Calculated properties

At the r2SCAN+rVV10 with HSE06 band edges level, a vertical Mg(OH)$_2$/MoS$_2$ heterostructure of monolayers (remark: this method failed a lab check: barrier for holes) shows a barrier height for holes going from MoS$_2$ to Mg(OH)$_2$ of -0.546 eV.
At the r2SCAN+rVV10 with HSE06 band edges level, a vertical WTe$_2$/antimonene heterostructure of monolayers (remark: this method failed a lab check: barrier for holes) shows a barrier height for holes going from antimonene to WTe$_2$ of -0.0871 eV.
According to r2SCAN+rVV10 with HSE06 band edges, a vertical SnO/GaSe heterostructure of monolayers (remark: this method failed a lab check: barrier for holes) has a barrier height for holes going from GaSe to SnO of -0.236 eV.
According to r2SCAN+rVV10 with HSE06 band edges, PbO on GeH (remark: this method failed a lab check: barrier for holes) has a barrier height for holes going from GeH to PbO of 0.235 eV.
At the r2SCAN+rVV10 with HSE06 band edges level, ZrSe2 on HgI2 (remark: this method failed a lab check: barrier for holes) shows a barrier height for holes going from HgI$_2$ to ZrSe$_2$ of -0.470 eV.
According to r2SCAN+rVV10 with HSE06 band edges, a vertical MoTeSe/Mo$_{0.75}$W$_{0.25}$S$_2$ heterostructure of monolayers (remark: this method failed a lab check: barrier for holes) has a barrier height for holes going from Mo$_{0.75}$W$_{0.25}$S$_2$ to MoTeSe of -0.389 eV.
According to r2SCAN+rVV10 with HSE06 band edges, a vertical HfNI/HfNCl heterostructure of monolayers (remark: this method failed a lab check: barrier for holes) has a barrier height for holes going from HfNCl to HfNI of -2.28 eV.
According to r2SCAN+rVV10 with HSE06 band edges, BiI3 on WSe2 (remark: this method failed a lab check: barrier for holes) has a barrier height for holes going from WSe$_2$ to BiI$_3$ of 1.57 eV.
At the r2SCAN+rVV10 with HSE06 band edges level, a vertical PtSeTe/WSe$_2$ heterostructure of monolayers (remark: this method failed a lab check: barrier for holes) shows a barrier height for holes going from WSe$_2$ to PtSeTe of -0.392 eV.
According to r2SCAN+rVV10 with HSE06 band edges, MoSTe on WTeS (remark: this method failed a lab check: barrier for holes) has a barrier height for holes going from WTeS to MoSTe of -1.19 eV.
According to r2SCAN+rVV10 with HSE06 band edges, a vertical MoSTe/Mo$_{0.5}$W$_{0.5}$S$_2$ heterostructure of monolayers (remark: this method failed a lab check: barrier for holes) has a barrier height for holes going from Mo$_{0.5}$W$_{0.5}$S$_2$ to MoSTe of -1.25 eV.
According to r2SCAN+rVV10 with HSE06 band edges, a vertical MoTe$_2$/SnS$_2$ heterostructure of monolayers (remark: unreliable, as it has next to no gap; this method failed a lab check: barrier for holes) has a barrier height for holes going from SnS$_2$ to MoTe$_2$ of -2.25 eV.